DFT results

compound  system  theory  remark  result
hydroxylated (101) face of α-cristobalite SiO2 with 4.9 OH nm⁻² present as single silanols  band of the Si-O stretch of O bonded to Hf and Si (mixed with the Hf-O stretch of O bonded to Hf and Si; one mode per cell) at the reacting site after the step O-HfCl3* + tBuOH → O-HfCl2(OtBu)* + HCl (earlier: HfCl4 binds at O-H and loses Cl as HCl), 1.6 nm² supercell  DFT-PBEsol  not checked against measurements; the product may have lower forms  out-of-plane IR intensity per cell 120 km/mol
β-Si3N4(0001) with 6.0 NH2 and 6.0 NH per nm²  band of the rock of NH2 bonded to Si (mixed with the motion of the slab's own bonds; Si-N stretch of NH2 bonded to Si; the higher in wavenumber of 2 such; 5 modes per cell) at the reacting site before the step N-MoF5* + N2H4 → N-MoF4(NHNH2)* + HF (earlier: MoF6 binds at N-H and loses F as HF; one surface proton had also moved), 1.5 nm² cell  DFT-PBEsol  not checked against measurements; rough, from few k-points  total in-plane IR intensity per cell (both components added) 720 km/mol
dimerized Si(100) slab (2×1 reconstruction, one terminal H per dimer atom)  band of the twist of CH2 bonded to C and N (mixed with the rock of CH3 bonded to C; wag of CH2 bonded to C and N; 6 modes per cell) at the reacting site after the step Si-H* + Hf(NEt2)4 → Si-Hf(NEt2)3* + HNEt2, 1.2 nm² supercell  DFT-PBEsol  not checked against measurements; the product may have lower forms  out-of-plane IR intensity per cell 19 km/mol
amorphous InGaZnO4 with 6.9 OH per nm²  band of the torsion of OH bonded to Ga (one mode per cell) at the reacting site after the step O-HfCl3* + H2O → O-HfCl2(OH)* + HCl (earlier: HfCl4 binds at O-H and loses Cl as HCl), 1.2 nm² cell  rev-vdW-DF2  not checked against measurements; one small patch, and a learned potential made the glass; other bonds also changed, which the equation doesn't show; the product may have lower forms  out-of-plane IR intensity per cell 20 km/mol